First-principles data

| Crystal | Case | Functional | Remark | Binding energy to a neighboring Mo vacancy (positive = attractive) [eV] |
|---|---|---|---|---|
| P on Mo's site in amorphous Mo2C | mean over sites | RPBE on r²SCAN geometries | not checked against measurements; a learned potential made the glass; some hops differ from the host atom's; sites were chosen for an easy hop of the host's atom | -0.04 |